r2SCAN + spin-orbit coupling predicts that Li2ZrF6 (space group P-31m) has a valence-band spin splitting of 0.00 meV, a k-linear spin-splitting coefficient of the valence band of 0.00 eV Å, a spin splitting of the conduction band of 0.00 meV and a spin-splitting parameter α of the conduction band of 0.00 eV Å.
r2SCAN + spin-orbit coupling predicts that tetragonal Al<sub>2</sub>AuCuSe<sub>4</sub> (space group I-42m, no. 121) has a valence-band spin splitting of 0.00 meV, a k-linear spin-splitting coefficient of the valence band of 0.08 eV Å, a spin splitting of the conduction band of 0.00 meV and a spin-splitting parameter α of the conduction band of 0.27 eV Å.
r2SCAN + spin-orbit coupling predicts that triclinic C<sub>16</sub>H<sub>12</sub>O (space group P-1, no. 2) has a valence-band spin splitting of 0.00 meV, a k-linear spin-splitting coefficient of the valence band of 0.00 eV Å, a spin splitting of the conduction band of 0.00 meV and a spin-splitting parameter α of the conduction band of 0.00 eV Å.
r2SCAN + spin-orbit coupling predicts that AgIn4AlTe8 (space group P-42m) has a valence-band spin splitting of 0.00 meV, a k-linear spin-splitting coefficient of the valence band of 0.24 eV Å, a spin splitting of the conduction band of 0.00 meV and a spin-splitting parameter α of the conduction band of 0.16 eV Å.
r2SCAN + spin-orbit coupling predicts that monoclinic SnNaF<sub>5</sub> (space group C2/c, no. 15) has a valence-band spin splitting of 0.00 meV, a k-linear spin-splitting coefficient of the valence band of 0.00 eV Å, a spin splitting of the conduction band of 0.00 meV and a spin-splitting parameter α of the conduction band of 0.00 eV Å.
r2SCAN + spin-orbit coupling gives monoclinic Ti<sub>6</sub>Sr<sub>2</sub>O<sub>11</sub>N<sub>2</sub> (space group Cm, no. 8) a valence-band spin splitting of 0.00 meV and a spin splitting of the conduction band of 1 meV.
r2SCAN + spin-orbit coupling predicts that Pb2Br3Cl (space group C2/m) has a valence-band spin splitting of 0.00 meV, a k-linear spin-splitting coefficient of the valence band of 0.00 eV Å, a spin splitting of the conduction band of 0.00 meV and a spin-splitting parameter α of the conduction band of 0.00 eV Å.
r2SCAN + spin-orbit coupling predicts that triclinic C<sub>6</sub>H<sub>12</sub>Ga<sub>4</sub>O<sub>18</sub>P<sub>6</sub> (space group P-1, no. 2) has a valence-band spin splitting of 0.00 meV, a k-linear spin-splitting coefficient of the valence band of 0.00 eV Å, a spin splitting of the conduction band of 0.00 meV and a spin-splitting parameter α of the conduction band of 0.00 eV Å.
r2SCAN + spin-orbit coupling predicts that C4H14CdCl4N2 (space group P21/c) has a valence-band spin splitting of 0.00 meV, a k-linear spin-splitting coefficient of the valence band of 0.00 eV Å, a spin splitting of the conduction band of 0.00 meV and a spin-splitting parameter α of the conduction band of 0.00 eV Å.
r2SCAN + spin-orbit coupling predicts that cubic AlTlCs<sub>2</sub>H<sub>6</sub> (space group Fm-3m, no. 225) has a valence-band spin splitting of 0.00 meV, a k-linear spin-splitting coefficient of the valence band of 0.00 eV Å, a spin splitting of the conduction band of 0.00 meV and a spin-splitting parameter α of the conduction band of 0.00 eV Å.
r2SCAN + spin-orbit coupling gives orthorhombic C<sub>3</sub>H<sub>8</sub>ON<sub>2</sub> (space group Fdd2, no. 43) a valence-band spin splitting of 0.00 meV and a spin splitting of the conduction band of 0.00 meV.
r2SCAN + spin-orbit coupling predicts that tetragonal Pb<sub>3</sub>RaF<sub>8</sub> (space group I4/mmm, no. 139) has a valence-band spin splitting of 0.00 meV, a k-linear spin-splitting coefficient of the valence band of 0.00 eV Å, a spin splitting of the conduction band of 0.00 meV and a spin-splitting parameter α of the conduction band of 0.00 eV Å.
r2SCAN + spin-orbit coupling predicts that tetragonal TaK<sub>2</sub>PN<sub>4</sub> (space group I-4, no. 82) has a valence-band spin splitting of 0.00 meV, a spin splitting of the conduction band of 59 meV and a spin-splitting parameter α of the conduction band of 0.36 eV Å.
r2SCAN + spin-orbit coupling gives tetragonal PtY<sub>2</sub>SrO<sub>5</sub> (space group P4/mbm, no. 127) a valence-band spin splitting of 0.00 meV, a k-linear spin-splitting coefficient of the valence band of 0.00 eV Å, a spin splitting of the conduction band of 0.00 meV and a spin-splitting parameter α of the conduction band of 0.00 eV Å.
r2SCAN + spin-orbit coupling gives monoclinic ScZnF<sub>5</sub> (space group C2/c, no. 15) a valence-band spin splitting of 0.00 meV, a k-linear spin-splitting coefficient of the valence band of 0.00 eV Å, a spin splitting of the conduction band of 0.00 meV and a spin-splitting parameter α of the conduction band of 0.00 eV Å.
r2SCAN + spin-orbit coupling predicts that C12H16N6O6 (space group P21/c) has a valence-band spin splitting of 0.00 meV, a k-linear spin-splitting coefficient of the valence band of 0.00 eV Å, a spin splitting of the conduction band of 0.00 meV and a spin-splitting parameter α of the conduction band of 0.00 eV Å.
r2SCAN + spin-orbit coupling predicts that orthorhombic caesium pentafluorotellurate(IV) (CsTeF<sub>5</sub>) (space group Pnma, no. 62) has a valence-band spin splitting of 0.00 meV, a k-linear spin-splitting coefficient of the valence band of 0.00 eV Å, a spin splitting of the conduction band of 0.00 meV and a spin-splitting parameter α of the conduction band of 0.00 eV Å.
r2SCAN + spin-orbit coupling predicts that orthorhombic CuRb<sub>3</sub>Ge<sub>4</sub> (space group Pmmn, no. 59) has a valence-band spin splitting of 0.00 meV, a k-linear spin-splitting coefficient of the valence band of 0.00 eV Å, a spin splitting of the conduction band of 0.00 meV and a spin-splitting parameter α of the conduction band of 0.00 eV Å.
r2SCAN + spin-orbit coupling predicts that orthorhombic Cu<sub>2</sub>AgCsI<sub>4</sub> (space group I222, no. 23) has a valence-band spin splitting of 12 meV, a k-linear spin-splitting coefficient of the valence band of 0.18 eV Å and a spin splitting of the conduction band of 0.00 meV.
r2SCAN + spin-orbit coupling predicts that tetragonal Cs<sub>5</sub>AtCl<sub>4</sub> (space group I4/m, no. 87) has a valence-band spin splitting of 0.00 meV, a k-linear spin-splitting coefficient of the valence band of 0.00 eV Å, a spin splitting of the conduction band of 0.00 meV and a spin-splitting parameter α of the conduction band of 0.00 eV Å.
r2SCAN + spin-orbit coupling predicts that orthorhombic CeLi<sub>4</sub>O<sub>4</sub> (space group Cmcm, no. 63) has a valence-band spin splitting of 0.00 meV, a k-linear spin-splitting coefficient of the valence band of 0.00 eV Å, a spin splitting of the conduction band of 0.00 meV and a spin-splitting parameter α of the conduction band of 0.00 eV Å.
r2SCAN + spin-orbit coupling predicts that monoclinic Mg<sub>2</sub>K<sub>2</sub>O<sub>3</sub> (space group P2<sub>1</sub>/c, no. 14) has a valence-band spin splitting of 0.00 meV, a k-linear spin-splitting coefficient of the valence band of 0.00 eV Å, a spin splitting of the conduction band of 0.00 meV and a spin-splitting parameter α of the conduction band of 0.00 eV Å.
r2SCAN + spin-orbit coupling gives monoclinic C<sub>2</sub>H<sub>3</sub>KS<sub>3</sub> (space group P2<sub>1</sub>/c, no. 14) a valence-band spin splitting of 0.00 meV, a k-linear spin-splitting coefficient of the valence band of 0.00 eV Å, a spin splitting of the conduction band of 0.00 meV and a spin-splitting parameter α of the conduction band of 0.00 eV Å.
r2SCAN + spin-orbit coupling gives trigonal NaRbSiF<sub>6</sub> (space group P312, no. 149) a valence-band spin splitting of 2 meV and a spin splitting of the conduction band of 0.00 meV.